{"formula": "free-standing Hf₀.₅Zr₀.₅O₂ slab (parent phase: polar orthorhombic Pca21, orientation: (010), cation layers: 6)", "case": "polar along c, Hf and Zr ordered in alternate layers, after adsorption of 2 H₂O on each face of the 27 Å² cell", "xc": "PBEsol on r2SCAN+rVV10 geometries", "remark": "not checked against measurements", "E_rel w.r.t. monoclinic P21/c bulk and H₂O(g) at 0 K [meV per cation]": 3.6}
{"formula": "monoclinic HfO₂", "case": "Se incorporated on the O sublattice, charge -1, spin 1/2, on the O site with 3 Hf at a mean 2.08 Å, about C1 symmetry, nucleus: Hf with 7 O at 2.05 to 2.27 Å, 3.09 Å from the atom with the most spin", "xc": "HSE06", "remark": "hardly checked against measurements for such a metal; the orbital term is left out, and may be large; the isotropic part lacks core polarization", "smallest-magnitude principal value of the ¹⁷⁷Hf hyperfine tensor [MHz]": -10.2, "¹⁷⁷Hf HFC principal value Aii (second largest in magnitude) [MHz]": -25.6, "principal component of A(¹⁷⁷Hf) with the largest absolute value [MHz]": -30.7}
{"formula": "alpha-Al₂O₃", "sg": "R3̄c", "case": "Ta incorporated on the Al sublattice, charge +1, spin 1/2, about C1 symmetry, nucleus: Al with 6 O at 1.82 to 2.01 Å, 2.87 Å from the atom with the most spin", "xc": "HSE06", "remark": "the isotropic part lacks core polarization", "principal ²⁷Al hyperfine coupling of smallest magnitude [MHz]": 13.9, "intermediate-magnitude principal value of the ²⁷Al hyperfine tensor [MHz]": 14.4, "largest-magnitude principal value of the ²⁷Al hyperfine tensor [MHz]": 16.0}
{"formula": "Si dangling bond with three N back-bonds where As replaces the Si, near the Si₃N₄/Al₀.₂₅Ga₀.₇₅N interface on the polar faces", "case": "1.0 Å into amorphous Si₃N₄ from interface 2 (N face, (0001̄), of Al₀.₂₅Ga₀.₇₅N)", "xc": "TASK", "remark": "one site in one model; one charge is only metastable; the glass itself may hold the carrier; includes a wider rearrangement of the stack; the same calculation in HSE06 missed its lab check", "Fermi level position above the Al₀.₂₅Ga₀.₇₅N VBM where the stable charge state changes between +1 and 0 [eV]": 0.06}
{"formula": "SiF₂I₂(ads) → SiFI₂(ads) + F(ads) on HfSi(210) (Si termination, b < c < a setting)", "xc": "r2SCAN+rVV10//rev-vdW-DF2", "remark": "the same calculation in rev-vdW-DF2 missed its lab check; an adsorbate has partly split; it probably has a faster way to split", "activation barrier relative to the adsorbed reactant [eV]": 0.99}
{"formula": "rearranged form of amorphous InGaZnO4 with OH, then modified (OH replaced by Br: 3.4 per nm²)", "case": "recoil ejection of Zn from the surface, kick along the outward normal to the Zn atom, which has 3 Zn-O and 1 Zn-Br bonds to the surface and lies 1.80 Å below the highest atom, 1.16 nm² cell at 0 K", "xc": "PBEsol on r2SCAN geometries", "remark": "not checked against measurements; a learned potential made the glass", "ΔE for removal of neutral Zn to infinity (all atoms frozen) [eV]": 7.16}
{"formula": "wurtzite GaN", "case": "Sn–Li defect pair (Sn_Ga–Li_Ga), lowest-energy configuration for each charge state", "xc": "DD-r2SCAN", "remark": "not checked against measurements", "relaxation volume ΔV_rel of the 0 charge state [Å3]": 7.9, "formation energy sensitivity to equibiaxial tensile strain in the (001) plane for the defect with charge 0, ∂E_form/∂ε [meV/%]": -174, "rate of change of the formation energy with uniaxial-stress tensile strain along [100], q = 0, lowest value over orientations [meV/%]": -76, "rate of change of the formation energy with uniaxial-stress tensile strain along [100], q = 0, highest value over orientations [meV/%]": -48}
{"formula": "Ca/Nb co-substituted Pca2₁ HfO₂ (Ca on 3.12% of cation sites, Nb on 6.25% of cation sites)", "case": "zero stress, one Hf₂₉Nb₂CaO₆₄ SQS supercell, coherent switching path through the t-phase", "xc": "r2SCAN+rVV10", "remark": "this method missed its lab check; real films switch at far lower fields", "Ec,int from the path's maximum slope, forward direction [MV/cm]": 16.5, "Ec,int from the path's maximum slope, backward direction [MV/cm]": 16.5}
{"formula": "gaseous Te(NCO)2", "case": "name: bis(isocyanato)tellurium", "xc": "G0W0@ωB97X-D3(BJ)//ωB97X-D3(BJ)", "remark": "not checked against measurements", "IE of occupied level 2, numbered from the top with degenerate levels merged [eV]": 11.4, "IE of occupied level 3, numbered from the top with degenerate levels merged [eV]": 12.5, "IE of occupied level 4, numbered from the top with degenerate levels merged [eV]": 14.6, "IE of occupied level 5, numbered from the top with degenerate levels merged [eV]": 16.3, "IE of occupied level 6, numbered from the top with degenerate levels merged [eV]": 17.2, "IE of occupied level 7, numbered from the top with degenerate levels merged [eV]": 17.9}
{"formula": "In-Ga-Zn oxide (amorphous, 1:4:1 metal atomic ratio)", "case": "O atom (bonded to 3 Ga and 1 Zn; 2.50 Å from the defect) at an O vacancy holding one H (charge -1; as H on metal; the missing O was bonded to 2 Ga; nearest metals Ga at 1.9 Å, Ga at 2.3 Å, Zn at 2.6 Å, Ga at 2.9 Å and Zn at 3.0 Å)", "xc": "r2SCAN", "remark": "such values missed their lab check; a learned potential made the glass; metals trap two of the electrons, and in HSE06 such forms are almost never as stable as charge +1", "electric quadrupole coupling constant C_Q of the O-17 nucleus [MHz]": 1.98, "electric field gradient asymmetry parameter": 0.69}
{"formula": "non-crystalline ZrO₂ layer over a non-crystalline SiO₂ underlayer", "case": "Zr atom (bonded to 5 O at 1.94 to 2.24 Å and 1 Si at 2.88 Å; 2.0 Å from the defect's centre; 1.3 Å into the amorphous ZrO2 from the interface) at an O vacancy (charge 0; 0.3 Å into the amorphous ZrO2 from the interface) in a stack", "xc": "HSE06 ΔSCF", "remark": "atoms' shifts narrowly missed their lab check; one small model of the interface", "Zr 3d binding energy shift with respect to the same atom without the defect [eV]": -0.32}
{"formula": "the reaction Si3H8* → SiH3SiHSiH3* + H* on Si-terminated Mo3Si(110) precovered with 3.7 PF3 per nm²", "case": "1.35 nm² cell", "xc": "r2SCAN+rVV10//rev-vdW-DF2", "remark": "not checked against measurements; the layer rearranges into a higher form than its reference, and a lower one may exist", "reaction energy with each species adsorbed separately [eV]": -0.04}
{"formula": "a Ge vacancy near the interface of Al2O3 on Ge(001)", "case": "3.3 Å into the Ge from interface 1, the upper (001) face of Ge against Al2O3, at a site bonded to 4 Ge", "xc": "HSE06", "remark": "one site in one model; not converged with the cell's size; this method missed its lab check", "U_eff = E(q+1) + E(q−1) − 2E(q) at q = -3 [eV]": 0.27}
{"formula": "O vacancy near the interface of nitrided SiO2 on 4H-SiC(11-20)", "case": "d = 2.0 Å from interface 1 into a-SiO₂, local coordination 2 × Si", "xc": "r2SCAN", "remark": "one site in one model; shallow levels aren't counted", "charge state of lowest formation energy for EF from Ev to Ec of 4H-SiC [e]": 0.00}
{"formula": "zincblende BP", "case": "Ar in an interstitial position", "xc": "G0W0 from r2SCAN + r2SCAN relaxation energies", "remark": "the carriers may be the host's own; a lower state may be missing; not converged with the cell's size; not checked against measurements", "charge-state transition level (+/0) referenced to the VBM [eV]": 0.81}
{"formula": "Ge–H bond of Ge(SiH₃)₃–H, a SiGe cluster model, cleaved by OH⁻ with N(CH₃)₄⁺ in water", "case": "explicit solvation by 3 extra waters, 1 molar etchant in preassociated form, direct channel, not via an adduct", "xc": "r2SCAN-D4/SMD//B3LYP-D4", "remark": "this method missed its lab check; the change with temperature is unreliable; rough, as its top isn't a saddle; ωB97M-V's barriers for Ge and SiGe are far above those from measured etch rates", "log10 of the reaction rate per bond in 1/s from the Eyring equation at 80 °C with the preassociated etchant complex at 1 M": -6.3}
{"formula": "zincite (ZnO)", "case": "vacancy–Ag defect pair (Va_Zn–Ag_Zn), N↑ − N↓ equivalent to 1 μB at q = 0 and 0 μB at q = -1", "xc": "r2SCAN + one-dimensional multiphonon theory with HSE06 coupling", "remark": "depends on the cell's size; such values missed their lab check badly, and real capture can be far faster", "direct multiphonon hole capture cross-section at 300 K, charge state -1 [cm²]": 3.6e-15}
{"formula": "Ga₂O₃ (amorphous)", "case": "Ga atom (bonded to 4 O; 3.00 Å from the defect) at an O vacancy holding one H (charge -1; as H on metal; the missing O was bonded to 3 Ga; nearest metals Ga at 1.9 Å, Ga at 1.9 Å, Ga at 2.0 Å, Ga at 2.6 Å and Ga at 3.2 Å)", "xc": "r2SCAN", "remark": "such values missed their lab check; a learned potential made the glass; metals trap two of the electrons", "gallium-71 quadrupolar coupling C_Q [MHz]": 18.4, "electric field gradient asymmetry parameter": 0.01}
{"formula": "amorphous GaZnO_x (Ga/Zn = 2/1)", "case": "Ga atom (bonded to 4 O; 2.36 Å from the defect) at interstitial H (charge -1; as a hydroxyl; nearest metals Ga at 2.4 Å, Ga at 2.6 Å, Ga at 2.9 Å, Zn at 3.0 Å and Ga at 3.1 Å)", "xc": "HSE06 on r2SCAN geometries", "remark": "such values missed their lab check; a learned potential made the glass; metals trap two of the electrons", "gallium-71 quadrupolar coupling C_Q [MHz]": 11.0}
{"formula": "the aqueous conversion of [TeO2(H3SiO4)(OH)3]²⁻ (octahedral, singlet, ligand bound by 1 O, protonated at O ×3) to [TeO3(H3SiO4)(OH)]²⁻ (trigonal bipyramidal, singlet, ligand bound by 1 O, protonated at O ×3)", "case": "balanced by liquid water; ligand, in any protonation state: silicate", "xc": "ωB97M-V/SMD//B3LYP-D4 with no outer waters", "remark": "not checked against measurements", "standard Gibbs energy change at 25 °C [kJ/mol]": 8.1}
{"formula": "Ru(0001) with no preadsorbed species", "case": "band of the rock of CH3 bonded to Ru and Si (mixed with the rock of CH3 bonded to Si; the highest in wavenumber of 3 such; one mode per cell) at the reacting site before the step SiMe3* → SiMe2* + Me* (earlier: SiMe3(NMe2) dissociates at its bond to NMe2), in-plane cell area of 1.0 nm²", "xc": "PBEsol", "remark": "not checked against measurements", "integrated IR absorption intensity per cell, polarised along the surface normal [km/mol]": 30}
{"formula": "β-Si₃N₄(0001) with mixed NH₂ (6.0 per nm²) and NH (6.0 per nm²) termination", "case": "reaction N-H* + ZrCl4 → N-ZrCl3* + HCl (first ligand exchange), A = 1.50 nm² per surface cell", "xc": "ωB97M-V//r2SCAN+rVV10", "remark": "r2SCAN+rVV10 missed its lab check on barriers; a higher saddle may lie on the way; other bonds change too; the path ends above the lowest product, and the step's own rise may be far lower", "maximum uphill energy along the full pathway through desorption, from any state to any later one [eV]": 1.16}
{"formula": "substrate-free alpha-Al₂O₃ film (R3̄c corundum) with (0001) orientation and 7 layers of cations", "case": "Miller indices w.r.t. a = 4.8, b = 4.8, c = 13.0 Å, 2 by 2 supercell, clean, 1 V_O and 2 Ca_Al per 78 Å², subsurface dopants (cation layer 2)", "xc": "one-shot HSE06 on r2SCAN+rVV10 orbitals and geometries", "remark": "the same calculation in r2SCAN+rVV10 missed its lab check; includes a lasting rearrangement of the host with the dopants in the middle", "E_seg of Ca from mid-film, negative = favorable [eV per Ca]": -0.837}
{"formula": "Ir(111) slab with a p(2×2) array of O adatoms in threefold fcc positions (¼ monolayer)", "case": "surface Ir atom (bonded to 9 Ir, and to N of the adsorbate; 1.1 Å below the adsorbate-free surface's top heavy atom) beside reacted Co(CO)3(NO) (split into C2CoNO3 (on Ir) and CO (on Ir and O)), adsorption density 0.98 nm⁻²", "xc": "r2SCAN+rVV10", "remark": "other products may be lower", "smallest bond length d(Ir–Ir) [angstrom]": 2.71, "largest bonded Ir–Ir distance [angstrom]": 2.80, "bond length between surface Ir and adsorbate N [angstrom]": 1.95}